{"compound": "polar orthorhombic HfO2 (space group Pca2_1) with 6.25% of the cations replaced by Ca and 6.25% by Mo", "system": "relaxed lattice parameters and positions (zero stress), one Hf28Ca2Mo2O64 SQS, no configurational averaging", "method": "DFT-r2SCAN", "average low-frequency dielectric constant at constant strain": 24.5, "static relative permittivity εr along the long axis a at constant strain": 20.8, "low-frequency dielectric constant along [010], clamped cell": 26.7, "static dielectric tensor component ε33 at fixed strain, with 3 along the polar axis c": 26.0}
{"compound": "tetragonal polymorph of HfO2 (P42/nmc) with 12.5% of its cation sites taken by La and 12.5% by Ta", "system": "relaxed lattice parameters and positions (zero stress), one Hf24La4Ta4O64 SQS, no configurational averaging", "method": "DFT (LDA)", "remark": "the same calculation in r2SCAN+rVV10 missed its lab check; the tetragonal cell is distorted, and is tetragonal only on average", "average low-frequency dielectric constant at constant strain": 33.3, "minimum principal static dielectric constant (clamped, constant strain)": 24.4, "intermediate principal clamped static permittivity ε^S": 32.8, "highest principal static relative permittivity at constant strain": 42.5}
{"compound": "ZrO2 (monoclinic, P21/c)", "system": "epitaxially strained to the (001) plane of the polar phase at +2% biaxial strain, in its own lowest-energy orientation", "method": "DFT-PBEsol", "remark": "not checked against measurements", "average low-frequency dielectric constant at constant strain": 20.4, "strain-clamped static permittivity along the film normal, with both the long axis and the twofold axis in the plane of the film": 23.3, "orientationally averaged ε∞": 5.28, "minimum principal static dielectric constant (clamped, constant strain)": 17.2, "intermediate principal clamped static permittivity ε^S": 20.8, "highest principal static relative permittivity at constant strain": 23.3}
{"compound": "rutile-type TiO2 with 2 substitutional Bi on the Ti sublattice and 1 vacancy on the O sublattice per 16-formula-unit cell", "system": "clamped single-domain crystal at 0 K, lowest-energy atomic arrangement found, optimized at zero stress, space group Cm, referred to ideal rutile axes a ≤ b", "method": "DFT (LDA)", "remark": "the same calculation in r2SCAN+rVV10 missed its lab check; the rutile cell can't hold a distortion that may lower it; the cell is polar, so this may be a frozen ferroelectric's response; undoped rutile TiO2 comes out much too soft", "orientationally averaged static dielectric constant": 190, "static dielectric constant along a": 145, "static κ along the b axis": 145, "static dielectric tensor component εcc": 280}